First-principles data

Compound; Space group; Theory; E_surf [J m-2]
η2-AlCu (31-3); -; PBEsol; 1.46
V2Nb5 (001); I4/mmm; r²SCAN; 2.53